Computed values

LaYRu4 (R3m) by r²SCAN -> occupation n_5d per La atom 2.3, normalized first moment of the occupied La 5d projected density of states about E_F -2.28 eV, occupation n_4f per La atom 0.2, normalized first moment of the occupied La 4f projected density of states about E_F -1.51 eV, occupation n_4d per Y atom 2.0, normalized first moment of the occupied Y 4d projected density of states about E_F -2.19 eV
TaCrMnGa (F-43m) by r²SCAN -> occupation n_4s per Ga atom 1.1, normalized first moment of the occupied Ga 4s projected density of states about E_F -7.67 eV, occupation n_4p per Ga atom 2.6, normalized first moment of the occupied Ga 4p projected density of states about E_F -3.48 eV
C7H8N2O4 (P-1) by r²SCAN+rVV10 -> occupation n_2p per N atom 3.6, occupied N 2p band center relative to the valence band maximum -6.06 eV
V15WFe4 (P4/mmm) by r²SCAN -> occupation n_3d per V atom 4.0, normalized first moment of the occupied V 3d projected density of states about E_F -1.54 eV, occupation n_5d per W atom 5.2, normalized first moment of the occupied W 5d projected density of states about E_F -2.31 eV, occupation n_3d per Fe atom 6.8, normalized first moment of the occupied Fe 3d projected density of states about E_F -2.38 eV
VNi4Al3 (P4/mmm) by r²SCAN -> occupation n_3d per V atom 3.9, normalized first moment of the occupied V 3d projected density of states about E_F -2.46 eV, occupation n_3d per Ni atom 8.9, normalized first moment of the occupied Ni 3d projected density of states about E_F -2.46 eV, occupation n_3p per Al atom 2.5, normalized first moment of the occupied Al 3p projected density of states about E_F -4.28 eV
KZnSb (P63/mmc) by r²SCAN+rVV10 -> occupation n_3p per K atom 6.0, occupied K 3p band center relative to the valence band maximum -14.56 eV, occupation n_3d per Zn atom 10, occupied Zn 3d band center relative to the valence band maximum -7.32 eV, occupation n_5s per Sb atom 1.8, occupied Sb 5s band center relative to the valence band maximum -9.08 eV
Er2Cr2C3 (C2/m) by r²SCAN -> occupation n_5d per Er atom 2.0, occupation n_3d per Cr atom 5.0, normalized first moment of the occupied Cr 3d projected density of states about E_F -2.79 eV, occupation n_2p per C atom 3.2, normalized first moment of the occupied C 2p projected density of states about E_F -3.65 eV
Ba2Nb6O15(TeO3)2 (C2/m) by r²SCAN -> occupation n_5p per Ba atom 5.9, occupied Ba 5p band center relative to the valence band maximum -10.43 eV, occupation n_4d per Nb atom 2.5, occupied Nb 4d band center relative to the valence band maximum -3.65 eV, occupation n_5s per Te atom 1.3, occupied Te 5s band center relative to the valence band maximum -7.69 eV
CaMg8Rh4 (I4/mmm) by r²SCAN -> occupation n_4d per Rh atom 8.9, normalized first moment of the occupied Rh 4d projected density of states about E_F -1.92 eV
BaNiPdAs2 (I-4m2) by r²SCAN -> occupation n_5p per Ba atom 6.0, normalized first moment of the occupied Ba 5p projected density of states about E_F -13.81 eV, occupation n_3d per Ni atom 8.9, normalized first moment of the occupied Ni 3d projected density of states about E_F -1.81 eV, occupation n_4d per Pd atom 9.2, normalized first moment of the occupied Pd 4d projected density of states about E_F -3.83 eV
BaPdScS3 (Cmcm) by r²SCAN -> occupation n_5p per Ba atom 6.0, normalized first moment of the occupied Ba 5p projected density of states about E_F -12.87 eV, occupation n_4d per Pd atom 9.0, normalized first moment of the occupied Pd 4d projected density of states about E_F -2.76 eV, occupation n_3d per Sc atom 1.7, occupation n_3p per S atom 4.9
Sr2InRuO6 (Fm-3m) by r²SCAN -> occupation n_5s per In atom 0.4, occupied In 5s band center relative to the valence band maximum -6.72 eV, occupation n_5p per In atom 0.7, occupied In 5p band center relative to the valence band maximum -4.42 eV, occupation n_4d per Ru atom 5.5, occupied Ru 4d band center relative to the valence band maximum -4.42 eV
Pd6GaAl2 (P42/mnm) by r²SCAN -> occupation n_4d per Pd atom 9.3, normalized first moment of the occupied Pd 4d projected density of states about E_F -3.31 eV, occupation n_4s per Ga atom 1.0, normalized first moment of the occupied Ga 4s projected density of states about E_F -7.80 eV, occupation n_4p per Ga atom 2.1, normalized first moment of the occupied Ga 4p projected density of states about E_F -4.77 eV
Pd5AuIn4 (P4/mmm) by r²SCAN -> occupation n_5p per In atom 2.1, normalized first moment of the occupied In 5p projected density of states about E_F -3.93 eV
BaCuO2Cl (Cmcm) by r²SCAN -> occupation n_3p per Cl atom 5.8, occupied Cl 3p band center relative to the valence band maximum -1.90 eV
CaAu9Bi2 (R-3m) by r²SCAN -> occupation n_5d per Au atom 9.8, normalized first moment of the occupied Au 5d projected density of states about E_F -4.40 eV, occupation n_6s per Bi atom 2.0, normalized first moment of the occupied Bi 6s projected density of states about E_F -10.84 eV, occupation n_6p per Bi atom 3.3, normalized first moment of the occupied Bi 6p projected density of states about E_F -3.14 eV